When TaTiRu4Rh2 in P4/mmm is calculated with PBEsol, the min. optical phonon freq. at Γ (imag. as negative) is 111.0 1/cm, the e-ph resistivity at 300 K (I ∥ ab) is 15.54 μΩ cm, the c-axis resistivity due to electron-phonon scattering at 300 K is 15.42 μΩ cm, the dimensionless electron–phonon coupling λ_el-ph is 0.638 and the conduction-electron mean free path at 300 K is 4.825 nm.

We ran PET-OMAD-S (machine-learned potential) on TiPtAl5 in P4/mmm and found that its min. optical phonon freq. at Γ (imag. as negative) is 121.7 1/cm.

We ran HSE06 on Rb2VI3F in Immm (keeping the K2VI3F lattice) and found that its min. optical phonon freq. at Γ (imag. as negative) is 30.79 1/cm.

When PbGeTe4 in I422 (-0.5% equibiaxial strain in (001)) is calculated with MACE-MPA-0 (machine-learned potential), the min. optical phonon freq. at Γ (imag. as negative) is -97.03 1/cm.

When Cd2ZnSTe2 in Imm2 is calculated with PBEsol, the min. optical phonon freq. at Γ (imag. as negative) is 32.67 1/cm, the Tr(κ_L)/3 at 300 K is 3.471 W/m-K and the mean κ_lat of the monoisotopic crystal at T = 300 K is 3.526 W/m-K.

When La2Fe2Al2C in C2/m (-0.8% equibiaxial strain in (001)) is calculated with HSE06, the min. optical phonon freq. at Γ (imag. as negative) is 114.5 1/cm.

We ran r²SCAN+D3(BJ) on Ca2LaP2 in R-3m and found that its min. optical phonon freq. at Γ (imag. as negative) is 99.40 1/cm.

When MgCu2GeTe4 in I-42m (+3% equibiaxial strain in (001)) is calculated with r2SCAN, the min. optical phonon freq. at Γ (imag. as negative) is 50.85 1/cm.

When MoPt2Ag in P4/mmm is calculated with MACE-MPA-0 (machine-learned potential), the min. optical phonon freq. at Γ (imag. as negative) is 73.30 1/cm.

When Ta4C2PS in P-6m2 is calculated with PBEsol, the min. optical phonon freq. at Γ (imag. as negative) is 76.34 1/cm, the e-ph resistivity at 300 K (I ∥ ab) is 27.99 μΩ cm, the c-axis resistivity due to electron-phonon scattering at 300 K is 55.03 μΩ cm, the dimensionless electron–phonon coupling λ_el-ph is 0.829 and the conduction-electron mean free path at 300 K is 4.209 nm.

We ran LDA on Cu2ZnSiS2Se2 in Fmm2 (-3% equibiaxial strain in (001)) and found that its min. optical phonon freq. at Γ (imag. as negative) is 72.73 1/cm.

When Hf5Te in C2/m is calculated with MACE-MPA-0 (machine-learned potential) (remark: doubtful: it relaxed to a cell whose proportions differ from the given one's by over 8%), the min. optical phonon freq. at Γ (imag. as negative) is 22.04 1/cm.